First-principles data

Formula  Space group  System  experiment  Method  Remark  ω_max(Γ) [1/cm]
rhombohedral graphite (C)  R-3m  +1.5% biaxial strain in the (0001) plane, other dimensions held  unstrained C (diamond, Fd-3m): highest zone-centre phonon 1332 cm⁻¹ (single crystal, T2g, Raman)  GFN1-xTB (tight binding)  without LO-TO splitting  1406
cubic titanium orthosilicate (TiSiO4)  F-43m, no. 216  -  -  DFT-PBE  without LO-TO splitting  1053